Calculated properties

Q: What does HSE06 on r²SCAN geometries give for a Zn atom (neighbours O at 1.95, 1.97 and 1.98 Å; H at 1.68 Å; nearest metal Zn at 2.96 Å; 1.68 Å from the defect) at an O vacancy holding one H (charge 0; as H on metal; the missing O was bonded to 4 Zn; nearest metals Zn at 2.0 Å, Zn at 2.0 Å, Zn at 2.1 Å, Zn at 2.3 Å and Zn at 3.5 Å) in amorphous gallium zinc oxide with an atomic Ga:Zn ratio of 1:5 (remark: not checked against measurements; a learned potential made the glass; it may ionize in a larger cell; the isotropic part lacks core polarization; this form is never the stable one in HSE06)?
A: The ⁶⁷Zn Fermi contact coupling constant is 28.1 MHz, the ⁶⁷Zn HFC tensor principal value of least magnitude is 26.3 MHz, the zinc-67 principal hyperfine parameter A of intermediate magnitude is 26.5 MHz and the ⁶⁷Zn HFC tensor principal value of greatest magnitude is 31.4 MHz.

Task: estimate the LAK on r²SCAN geometries result for a Zn atom (neighbours O at 1.96, 2.00, 2.01 and 2.02 Å; nearest metal Zn at 2.87 Å; 3.45 Å from the defect) at an O vacancy holding one H (charge 0; as H on metal; the missing O was bonded to 2 In and 1 Zn; nearest metals In at 2.1 Å, Zn at 2.5 Å, In at 2.5 Å, Zn at 2.6 Å and Zn at 3.7 Å) in low-density a-InGaZnO4 (ρ = 4.75 g/cm³) (remark: not checked against measurements; a learned potential made the glass; the isotropic part lacks core polarization; this form is never the stable one in HSE06).
Answer: ⁶⁷Zn Fermi contact coupling constant 9.4 MHz, ⁶⁷Zn HFC tensor principal value of least magnitude 8.7 MHz, zinc-67 principal hyperfine parameter A of intermediate magnitude 8.8 MHz and ⁶⁷Zn HFC tensor principal value of greatest magnitude 10.7 MHz